{"formula": "NaAlTe2", "sg": "I4/mcm", "xc": "Boltzmann equation in r2SCAN+rVV10", "proportion of κL due to wave-like phonon tunnelling at 300 K (Boltzmann equation, r2SCAN) [%]": 13.79, "κL,max/κL,min at 300 K (r2SCAN, BTE)": 3.78, "lowest directional κL at 300 K (r2SCAN, phonon BTE) [W/mK]": 0.53, "average frequency-normalised phonon linewidth at 300 K (Boltzmann transport, r2SCAN) [%]": 6.74, "isotropically averaged lattice contribution to the thermal conductivity at 300 K (vdW-corrected r2SCAN) [W/mK]": 1.03}
{"formula": "Zn5In2S8", "sg": "I-4m2", "xc": "Boltzmann equation in r2SCAN", "proportion of κL due to wave-like phonon tunnelling at 300 K (Boltzmann equation, r2SCAN) [%]": 1.61, "lattice thermal conductivity anisotropy κ_max/κ_min at 300 K (r2SCAN)": 1.07, "lowest directional κL at 300 K (r2SCAN) [W/mK]": 9.69, "mode-averaged phonon linewidth normalized by frequency at 300 K with the r2SCAN meta-GGA [%]": 1.6, "isotropic average of the lattice thermal conductivity tensor at 300 K (Boltzmann transport, r2SCAN meta-GGA) [W/mK]": 9.93}